{"compound": "hexagonal NbRhGa", "space_group": "P-62m, #189", "method": "r2SCAN meta-GGA", "L*": 81, "colour parameter a*": -2, "b* (CIELAB color)": 4, "C*_ab": 4}